crystal; symmetry; functional; result
PtPdNb2; Cmmm; r2SCAN meta-GGA; "44 component of the elastic stiffness tensor in Voigt notation 137 GPa; 55 component of the elastic stiffness tensor in Voigt notation 36.6 GPa; 66 component of the elastic stiffness tensor in Voigt notation 136 GPa"
La5Sn2Ge; Pbam; r2SCAN meta-GGA; "La 5d partial density of states at the Fermi level per eV per La atom 0.65; La 4f partial density of states at the Fermi level per eV per La atom 0.055; Sn 5s partial density of states at the Fermi level per eV per Sn atom 0.005; Sn 5p partial density of states at the Fermi level per eV per Sn atom 0.12; Ge 4s partial density of states at the Fermi level per eV per Ge atom 0.019; Ge 4p partial density of states at the Fermi level per eV per Ge atom 0.12"
LiFeV(P2O7)2; P1; r2SCAN+U; electron effective mass m* 5.20 m_e
K2RbIF8; I-4m2; r2SCAN shifted to the HSE06 gap; "optical absorption edge at 1 μm⁻¹ (direct transitions only) 5.61 eV; calculated onset–gap separation (E_onset − E_gap) 0.15 eV; optical absorption edge at 10 μm⁻¹ (direct transitions only) 5.61 eV; coefficient of direct absorption for 589 nm light 0.00 per μm; limiting efficiency of a 0.5-micrometre-thick solar cell based on the direct absorption spectrum 0.0 %"
C17H15N5O2; P1; r2SCAN+rVV10; "shortest H–N distance 1.01 Å; shortest C–H distance 1.08 Å; shortest O–N distance 1.26 Å; shortest C–N distance 1.30 Å; shortest C–O distance 1.34 Å; closest C–C contact distance 1.38 Å"
Sc2MnPt3Si4; P-4m2; r2SCAN meta-GGA; net magnetic moment μ 0.00 μB per atom
ZnIr2Ti3; P4/mmm; r2SCAN meta-GGA; "Ti 3d partial density of states at the Fermi level per eV per Ti atom 1.11; Ir 5d partial density of states at the Fermi level per eV per Ir atom 0.69; Zn 3d partial density of states at the Fermi level per eV per Zn atom 0.017"
Ti4Sr3BaO12; P4/mmm; r2SCAN with spin–orbit coupling; "valence-band spin splitting 0.00 meV; valence-band spin-splitting coefficient α 0.00 eV Å; spin splitting of the conduction band 0.00 meV; spin-splitting strength α in the conduction band 0.00 eV Å"
MgSrAsI; R-3m; r2SCAN+rVV10 shifted to the HSE06 gap; "calculated onset–gap separation (E_onset − E_gap) 0.71 eV; optical absorption edge at 10 μm⁻¹ (direct transitions only) 3.59 eV; coefficient of direct absorption for 589 nm light 0.00 per μm; limiting efficiency of a 0.5-micrometre-thick solar cell based on the direct absorption spectrum 2.5 %"
AgCuZr4; P4/mmm; r2SCAN meta-GGA; "R(450 nm) 64 %; R(550 nm) 56 %; R(633 nm) 57 %; R(650 nm) 57 %"
AlAuZr2; Pmmm; r2SCAN meta-GGA; "ε2 at 3 eV excluding the intraband (Drude) term 13; ε2 at 5 eV excluding the intraband (Drude) term 8.8"
MgAgIn; P-6m2; r2SCAN meta-GGA; "ε1 at 633 nm -22; ε2 at 633 nm 34"